compound	space group	case	theory	remark	result	measured
SrCu3Ge2	P6_3/mmc, no. 194	neutral vacancy on the Cu sublattice (7-fold site), 36-atom cell	r2SCAN	-	density of states within about 0.4 eV of the Fermi energy 0.382 states/eV per atom	-
YPdAs	-	(100) film, about 14 Å thick (on the ordered crystal's own axes), with Lu for the outermost Y	HSE06	-	calculated band gap 0.00 eV	-
YGaN2	P3m1	(11-20) surface, 3.5 Å film	PBEsol	-	surface formation energy 0.93 J m-2	-
K2Pd3Te4	Fmmm, no. 69	(001) face, 6.7 Å film	PBEsol	-	VBM depth below vacuum 3.49 eV	-
La4GeAsS2	P2/m, no. 10	neutral vacancy on the As sublattice, 32-atom cell	LDA	-	density of states within about 0.4 eV of the Fermi energy 0.397 states/eV per atom	-
NaCl-type InAs	-	Li at the In position, 1 in 16	r2SCAN	-	density of states within about 0.4 eV of the Fermi energy 0.521 states/eV per atom	-
Janus SnSSe	P3m1	neutral S vacancy, 27-atom cell	rev-vdW-DF2	-	average outward displacement of the defect's nearest neighbors 0.076 angstrom; maximum atomic displacement in the host lattice 0.799 angstrom	-
Ni2SnAs	Pmmn	(001) surface, 6.5 Å film	r2SCAN	-	surface formation energy 1.03 J m-2	-
CoPt2Pd	P4/mmm, no. 123	-	EAM (force field)	without LO-TO splitting	ω_max(Γ) 242 cm⁻¹	-
Tl3Cd2I7	Pbam	(010) surface, 14.7 Å film	HSE06	-	calculated min. direct gap 2.917 eV	-
CrB-type SrGe	Cmcm	Ca substituting for Sr, 1 in 16	LDA	-	density of states within about 0.4 eV of the Fermi energy 0.392 states/eV per atom	-
Pd2PtB2	C2, no. 5	-	r2SCAN+rVV10	doubtful: it includes the strain energy of another functional's geometry	mixing energy relative to Pt3B2 and Pd3B2 in the R-3c structure -20.54 meV atom⁻¹	-
MnAl6	Cmcm, no. 63	-	r2SCAN	-	calculated band gap 0.00 eV	band gap 0 eV (metallic, no gap)
Nb2Sn4S6Se5Cl	P3m1, no. 156	far pair	rVV10	-	pair interaction energy (negative = attractive) 0.303 eV	-
MoIr	P4/mmm	(110) surface, 3.9 Å film	LDA (VWN)	doubtful	density of states within about 0.2 eV of the Fermi energy 1.033 states/eV per atom	-
TaN	I41md	(110) surface, 17.4 Å film	HISS+SOC	-	VBM depth below vacuum 3.01 eV	-
Ta2Ru5As	Pbam, no. 55	Nb at the Ta position, 1 in 8	r2SCAN	-	unit-cell edge length a 5.422 angstrom; lattice parameter b 10.62 angstrom; c-axis lattice parameter 4.040 angstrom; average distance from the dopant site to its 12 nearest neighbors 2.771 angstrom; relative change in volume per atom 0.012 %	-
ZrV3Mo2N6	P3m1, no. 156	neutral vacancy on the vanadium sublattice (site 2 of 3), 48-atom cell	HSE06	-	density of states within about 0.4 eV of the Fermi energy 0.369 states/eV per atom	-
TiMoAlN	P-3m1, no. 164	Cl at the N position (next to 6 Mo), 1 in 8	PBEsol	-	density of states within about 0.4 eV of the Fermi energy 0.540 states/eV per atom	-
SnGe11	Pm	P substituting for Ge (site 1 of 11), 1 in 44	PBEsol	doubtful	density of states within about 0.4 eV of the Fermi energy 0.115 states/eV per atom	-
CuTa2O6	P-1	(100) surface, 3.6 Å film	HSE06	not the ground state	calculated band gap 3.28 eV	bulk CuTa2O6 (phase not stated): band gap 2.4 eV
Nb2C	P-3m1	(10-10) surface, 10.8 Å film	LDA	-	E_vac − E_F 3.55 eV	-
V3Ni5	Pbam	Fe substituting for V (next to 8 Ni and 4 V), 1 in 12	BEEF-vdW	doubtful: the average over energy may be far from the value at the Fermi level itself, and can even change the other way	density of states within about 0.4 eV of the Fermi energy 1.030 states/eV per atom	-
SrPd4Si4	-	thin film exposing the (100) face, about 8 Å thick (on the ordered crystal's own axes), with Pt for the outermost Pd	HSE12s+SOC	-	density of states within about 0.2 eV of the Fermi energy 0.252 states/eV per atom	-
Co2Pt	I4/mmm, no. 139	-	PBEsol+DMFT	-	maximum dynamically screened moment of a d shell in the paramagnetic state 1.040 Bohr magnetons; largest equal-time local magnetic moment of any d shell 1.711 Bohr magnetons; quasiparticle mass enhancement 2.631	-
WRuNi2	P4/mmm	Pt substituting for Ru, 1 in 8	r2SCAN	-	density of states within about 0.4 eV of the Fermi energy 0.765 states/eV per atom	-
Au2Ag	I41/amd	neutral Ag-on-Au antisite (next to 4 Ag and 8 Au), 24-atom cell, Au-rich	PET-MAD-S 1.6 (machine-learned potential)	-	formation energy E_f 0.04 eV	-
TbPd2Ge2	I4/mmm, no. 139	(100) face, 4.2 Å film	PBEsol	-	density of states within about 0.2 eV of the Fermi energy 2.069 states/eV per atom; spin polarization near E_F -67.28 %; maximum site-projected spin moment 5.731 Bohr magnetons	-
Rh2Pt3	I4/mmm	-	r2SCAN	-	unit-cell edge length a 2.748 angstrom; c-axis lattice parameter 19.41 angstrom; crystallographic density D_x 17.92 g/cm^3; mean nearest-neighbour (NN) spacing 2.729 angstrom; shortest interatomic distance 2.726 angstrom	-
VCu2	P6/mmm, no. 191	(11-20) face, 8.3 Å film	r2SCAN	-	surface formation energy 2.44 J m-2	-
SrPbZr3O8	Cm, no. 8	-	LC-ωPBE	-	volume per atom 15.6 Å³ per atom	-
Cs2AgCuO4	Amm2	(010) surface, 10.4 Å film	r2SCAN	-	surface formation energy 0.19 J m-2	-